DFT results

- adsorbate-free In2O3(111) in the bixbyite structure, surface In atom (bonded to 4 O, and to F of the adsorbate; 1.0 Å below the adsorbate-free surface's top heavy atom) beside reacted F2 (split into 2 × F (on In)), coverage 0.56 per nm²: HSE06 ΔSCF on r2SCAN+rVV10 geometries (remark: its lab check passed, but had no case like this; other products may be lower) core-level In 3d5/2 binding-energy shift (relative to the substrate's own line) 0.93 eV
- Re diffusion along the Σ3(111)[1-10] symmetric tilt GB in bcc Mo: DFT (PBEsol) (remark: the same calculation in r2SCAN missed its lab check) migration barrier of the pair of substitutional Re and a vacancy on Mo sites (along [1-10]) 1.36 eV, migration barrier of the pair of substitutional Re and a vacancy on Mo sites (along [11-2]) 1.92 eV, migration barrier of the Re interstitial or interstitialcy (along [1-10]) 1.42 eV, migration barrier of the Re interstitial or interstitialcy (along [11-2]) 1.43 eV
- regular Ga–O bond near the a-SiO2/β-Ga2O3(-201) interface, 0.0 Å into the β-Ga2O3 from interface 1, total charge 0, reaction: Ga-O + HCl → Ga-Cl + H-O: RPBE (remark: one path at one site in one model; the bonds that change differ from those named; not checked against measurements) energy of the initial state relative to the neutral site alone and HCl in the gas 1.38 eV, energy of the transition state relative to the neutral site alone and HCl in the gas 2.83 eV, energy of the final state relative to the neutral site alone and HCl in the gas 1.19 eV
- Ga2O3 in the amorphous state, Ga atom (neighbours O at 1.80, 1.84, 1.85 and 1.94 Å; nearest metal Ga at 2.96 Å; 2.4 Å from the defect) at interstitial H (charge +1; as a hydroxyl; nearest metals Ga at 2.3 Å, Ga at 2.4 Å, Ga at 2.4 Å, Ga at 2.5 Å and Ga at 2.9 Å): r2SCAN ΔSCF (remark: not checked against measurements; a learned potential made the glass; without the cell's charged background, about 0.2 eV higher per unit of positive charge) core-level Ga 2p binding-energy shift (relative to its element's mean in the defect-free film) 0.02 eV
- the reaction AlH3(N(CH3)3)* → AlH3* + N(CH3)3* on Al/Sc-terminated Al3Sc(111) precovered with 3.0 (Cp) per nm², 2.03 nm² cell: optB88-vdW//rev-vdW-DF2 (remark: the same calculation in rev-vdW-DF2 missed its lab check on clean surfaces' barriers; the surface itself rearranges; may include a further rebuilding of the surface; no saddle was found on the path) energy of the proposed path's top above the adsorbed reactant 0.68 eV
- clean (110) surface of tungsten, surface W atom (bonded to H and 10 W, and to C of the adsorbate; level with the adsorbate-free surface's top heavy atom; one of 2 alike) beside the adsorbed product of the step NMe2* → NMe* + CH3* (earlier: NMe2 is adsorbed alone), coverage 0.88 per nm²: PBEsol ΔSCF on r2SCAN+rVV10 geometries (remark: its lab check passed, but had no case like this; the product may have lower forms) core-level W 4f7/2 binding energy (from the Fermi level, calibrated to one measured line) 31.24 eV, core-level W 4f7/2 binding-energy shift (relative to the substrate's own line) -0.15 eV
- aluminum nitride, zirconium-zirconium pair (Zr(Al)–Zr(Al)), charge +1, spin 1/2, about Cs symmetry, nucleus: Zr with 4 N at 2.04 to 2.09 Å, part of the defect and with the most spin, mean of 2 alike: DD-PBE0 on HSE06 geometries (remark: hardly checked against measurements for such a metal; much of the isotropic part may be the PAW potential's error; the isotropic part is numerically unsure by about 3 MHz; the orbital term is left out, and may be large; the isotropic part lacks core polarization) isotropic ⁹¹Zr hyperfine coupling a -5.02 MHz
- ZnO (P63mc) with Cd on 1.39% of the Zn sites (5.9×10²⁰ cm⁻³), periodic array of neutral dopants, at the undoped r2SCAN lattice, no spin-orbit coupling: LAK on r2SCAN geometries (remark: not checked against measurements) number of free carriers per dopant in the host's bands 0.00
- beta-silicon nitride [P63/m, hexagonal], gallium substitutional on silicon, neutral, 1 unpaired electron, 1e20 defects/cm³, averaged over directions: r2SCAN + T-matrix and Boltzmann transport (remark: this method missed its lab check; leaves out scattering by the defect's spin or reorientation; may not be converged in the phonon mesh; this method makes the pure crystal's conductivity far too high; sensitive to a small gap between the defect's levels) lattice thermal conductivity at 200 K 116 W/(m K), lattice thermal conductivity at 400 K 64.0 W/(m K), lattice thermal conductivity at 600 K 46.4 W/(m K)
- interstitial C near the interface of Al2O3 on 4H-SiC(0001), 3.1 Å into the amorphous Al2O3 from interface 1, the Si face, (0001), of 4H-SiC against Al2O3, bonded to 1 Al + 2 O at charge +2, bonded to 4 Al at charge -4: HSE06 hybrid DFT (remark: one site in one model; a metastable level; its depth differs with its charge; this method missed its lab check; includes rebonding) vertical level above valence band of 4H-SiC (charge +1 to 0) 3.32 eV, relaxation energy after the vertical transition (charge +1 to 0) 2.33 eV, mass-weighted displacement ΔQ between the charge states (+1/0) 9.0 amu^½ Å
- gallium zinc oxide (amorphous, 1 Ga per 1 Zn), O atom (bonded to 2 Ga and 1 Zn; 2.69 Å from the defect) at an O vacancy holding two H (charge 0; as two H on metals; the missing O was bonded to 2 Ga and 1 Zn; nearest metals Ga at 1.8 Å, Ga at 2.1 Å, Zn at 2.1 Å, Ga at 3.5 Å and Zn at 3.7 Å): r2SCAN meta-GGA (remark: such values missed their lab check; a learned potential made the glass) quadrupole coupling C_Q of ¹⁷O 4.37 MHz, field-gradient asymmetry η 0.80
- gas-phase conversion of Ti(CH3O)3F to Ti(CH3O)4 via protonolysis by CH3OH with release of HF: PW6B95-D3(BJ)//ωB97X-D3(BJ) (remark: the same calculation in ωB97M-V missed its lab check on activation energies; the saddle lies below the separated products) activation enthalpy at 298 K (from separated reactants, singlet path) 20.9 kJ/mol
- polar o-phase (Pca21) ZrO2 (100) film with 6 layers of metal ions and vacuum on both sides, polar axis c, with 1 × (O added as a peroxide) on each face per 26 Å² cell: LDA on r2SCAN+rVV10 geometries (remark: not checked against measurements; the bare film is only metastable; it may have no barrier to the lower form; only metastable) energy change from the bare film (per O added as a peroxide, taking up O2, negative if favorable) -0.417 eV
- the reaction Rh(hfac)(CO)2(g) + 1/4 CH3OH(g) → Rh(s) + Hhfac(g) + 9/4 CO(g), Hhfac: hexafluoroacetylacetone (enol), hfac: hexafluoroacetylacetonate: RPBE//rev-vdW-DF2 (remark: this method missed its lab check, putting depositions too far uphill) electronic reaction energy 1.59 eV, reaction free energy with each gas at 1 bar (200 °C) 0.01 eV, reaction free energy with each gas at 1 bar (300 °C) -0.28 eV, reaction free energy with each gas at 1 bar (400 °C) -0.57 eV
- hydroxylated α-Al2O3 substrate, (0001) face, bridging OH site density 15.3 nm⁻², reaction O-Co(C5H5)* + H2O → O-Co(OH)* + CpH (co-reactant's ligand exchange; following O-H* + CoCp2 → O-Co(C5H5)* + CpH; the grafted Co is bonded to one O and two OH of the surface), 1.37 nm² cell: transition-state theory on HSE06-D3(BJ)//r2SCAN+rVV10 (remark: r2SCAN+rVV10 missed its lab check on barriers; a higher saddle may lie on the way; the products lie above the transition state; the reference surface isn't in its lowest form; the reference surface relaxed to a lower form; the surface rearranged as it relaxed) log10 of the rate of crossing the barrier in s⁻¹ (from the gas at 1 Torr, per free site, 100 °C) -5.4, log10 of the rate of crossing the barrier in s⁻¹ (from the gas at 1 Torr, per free site, 200 °C) -3.8, log10 of the rate of crossing the barrier in s⁻¹ (from the gas at 1 Torr, per free site, 300 °C) -2.8, log10 of the rate of crossing the barrier in s⁻¹ (from the gas at 1 Torr, per free site, 400 °C) -2.1, log10 of the rate constant of crossing the barrier in s⁻¹ (from the adsorbed state, 100 °C) -2.9, log10 of the rate constant of crossing the barrier in s⁻¹ (from the adsorbed state, 200 °C) 0.3
- monoclinic hafnium oxide [P21/c, monoclinic], iron in an interstitial position, net spin 3 μB at charge +3 and 4 μB at charge +2: HSE06 hybrid DFT (remark: a lower electronic state was found; the host also self-traps holes; such energies were too low in their lab check) vertical emission energy if radiative (hole capture at charge +2) 0.48 eV, vertical photoionization energy (hole release from charge +3) 3.20 eV